Calculated properties

| crystal | space group | method | atomic volume [Å³ per atom] |
|---|---|---|---|
| Sc2PC | R-3m | hybrid DFT (HSE06) | 15.5 |